Calculated properties

Na3Tm2ScTe6 (C2/m) was studied in r2SCAN+rVV10 shifted to the HSE06 gap (remark: 4f levels left out), where its calculated absorption edge offset above Eg equals 0.81 eV, its direct absorption edge (α = 10 μm⁻¹) equals 2.62 eV, its direct contribution to the absorption coefficient at 589 nm equals 0.00 per μm and its ideal PCE at 0.5 μm absorber thickness (direct transitions only) equals 8.1 %.
Within r2SCAN shifted to the HSE06 gap, CsOs(PO4)2 (P-3) is found to have a calculated absorption edge offset above Eg of 0.13 eV, a direct absorption edge (α = 10 μm⁻¹) of 2.93 eV, a direct contribution to the absorption coefficient at 589 nm of 0.00 per μm and an ideal PCE at 0.5 μm absorber thickness (direct transitions only) of 12.1 %.
Within r2SCAN+rVV10 shifted to the HSE06 gap, Cs2IrCl4F2 (C2/m) is found to have a calculated absorption edge offset above Eg of 0.09 eV, a direct absorption edge (α = 10 μm⁻¹) of 1.80 eV, a direct contribution to the absorption coefficient at 589 nm of 4.6 per μm and an ideal PCE at 0.5 μm absorber thickness (direct transitions only) of 14.1 %.
Within r2SCAN shifted to the HSE06 gap, Rb2Co2PtS4 (Fmmm) is found to have a calculated absorption edge offset above Eg of 0.17 eV, a direct absorption edge (α = 10 μm⁻¹) of 2.64 eV, a direct contribution to the absorption coefficient at 589 nm of 0.00 per μm and an ideal PCE at 0.5 μm absorber thickness (direct transitions only) of 15.7 %.
Rb2LiNbSe4 (Fddd) was studied in r2SCAN+rVV10 shifted to the HSE06 gap, where its calculated absorption edge offset above Eg equals 0.11 eV, its direct absorption edge (α = 10 μm⁻¹) equals 2.89 eV, its direct contribution to the absorption coefficient at 589 nm equals 0.00 per μm and its ideal PCE at 0.5 μm absorber thickness (direct transitions only) equals 10.6 %.
Within r2SCAN+rVV10 shifted to the HSE06 gap, RbAgPuSe3 (Cmcm) is found to have a calculated absorption edge offset above Eg of 0.33 eV, a direct absorption edge (α = 10 μm⁻¹) of 1.51 eV, a direct contribution to the absorption coefficient at 589 nm of 25 per μm and an ideal PCE at 0.5 μm absorber thickness (direct transitions only) of 22.2 %.
Cs2CuBr5 (I4mm) was studied in r2SCAN+rVV10 shifted to the HSE06 gap, where its calculated absorption edge offset above Eg equals 0.21 eV, its direct absorption edge (α = 10 μm⁻¹) equals 1.17 eV, its direct contribution to the absorption coefficient at 589 nm equals 41 per μm and its ideal PCE at 0.5 μm absorber thickness (direct transitions only) equals 23.5 %.
Within r2SCAN+rVV10 shifted to the HSE06 gap, PbTe (P63/mmc) is found to have a calculated absorption edge offset above Eg of 0.32 eV, a direct absorption edge (α = 10 μm⁻¹) of 1.36 eV, a direct contribution to the absorption coefficient at 589 nm of 88 per μm and an ideal PCE at 0.5 μm absorber thickness (direct transitions only) of 13.3 %.